compound & space group & case & theory & remark & result & expt. \\
\hline
SrMg2Al2N4 & P4/m & - & HSE06, of the electrons alone, at long wavelengths & - & optical anisotropy Δn 0.049; index of refraction 2.159 & - \\
Sn5TeS4 & Cmc21 & temperature: 300 & r2SCAN+rVV10 & - & lattice thermal conductivity along the c axis at room temperature (BTE, r2SCAN) 1.27 W/mK & - \\
BaSe2 & C2/c & - & r2SCANh & - & calculated E_gap 1.69 eV & - \\
LaAgZnTeO6 & P21 & temperature: 300 & HSE06 & - & highest principal lattice thermal conductivity at room temperature from the Peierls–Boltzmann equation with the HSE06 hybrid functional 1.88 W/mK; direction-averaged LTC in the isotopically pure limit at room temperature (phonon BTE at the HSE06 level) 1.78 W/mK; 4ph share of the total scattering rate of heat-carrying phonons at room temperature (HSE06 phonon BTE) 15.2 %; κ-weighted median phonon MFP (HSE06, BTE, 300 K) 21.6 nm; phonon thermal conductivity along a at room temperature from the BTE with HSE06 force constants 1.87 W/mK; bb component of the lattice thermal conductivity tensor at room temperature (BTE with HSE06 force constants) 1.87 W/mK & - \\
Cd5Se4S & P3m1 & (11-20) face & r2SCAN+rVV10 & - & specific surface energy 0.45 J m⁻² & - \\
BaW6Te6 & P-6 & - & r2SCAN+rVV10 & - & modulus of rigidity (G) 27 GPa; Young's modulus (Y) 67 GPa & - \\
Sc7Al & P-6m2 & - & r2SCAN & - & crystallographic density Dx 3.01 g cm⁻³; energy relative to competing phases 85 meV/atom; atomisation energy per atom 4.04 eV/atom; DOS at the Fermi level 1.37 per eV per atom & - \\
Au3Sn2Si3P6 & I-43m & - & r2SCAN & - & volume per atom 19.7 Å^3/atom & - \\
MgNi3O4 & P4/mmm & (110) surface & r2SCAN+U & - & specific surface energy 1.12 J m⁻² & - \\
CsCl-type potassium iodide & - & - & r2SCAN+rVV10 & - & modulus of rigidity (G) 9 GPa; Young's modulus (Y) 22 GPa & KI (Fm-3m): Young's modulus = 14 GPa; KI (NaCl structure, Fm-3m): shear modulus = 5.96 GPa (polycrystal, 298 K, Voigt-Reuss-Hill average of single-crystal constants, from single-crystal elastic constants) \\
lithium metatitanate & C2/c & - & HSE06 & without LO-TO splitting & maximum zone-center phonon frequency (no LO-TO splitting) 740 cm⁻¹ & - \\
Fe3GaAsTe3 & P-3m1 & - & r2SCAN & - & modulus of rigidity (G) 12 GPa; Young's modulus (Y) 31 GPa & - \\